DFT results

According to PBEsol ΔSCF on r2SCAN+rVV10 geometries, an N atom (in a molecule with no bond to the surface; bonded to H, C and Si; accepting an H bond from O, donating an H bond to O; one of 2 alike) of intact adsorbed SiH2(NHtBu)2 on α-cristobalite SiO2(101) with 4.9 single silanols per nm² (coverage 0.61 per nm²) (remark: its lab check passed, but had no case like this) has a N 1s core-electron binding energy (CEBE) from the adsorbate-free substrate's vacuum level on a scale anchored to one measured line of 404.24 eV. At the r2SCAN ΔSCF level, an O atom (neighbours In at 2.02 Å (which has 4 O), In at 2.04 Å (5 O), In at 2.27 Å (6 O)) in amorphous indium-zinc oxide (1:1 In:Zn) (quenched sample no. 2, free of defects) (remark: not checked against measurements; a learned potential made the glass) shows a XPS chemical shift ΔE_b of the O 1s level relative to its mean in the defect-free film of 0.14 eV.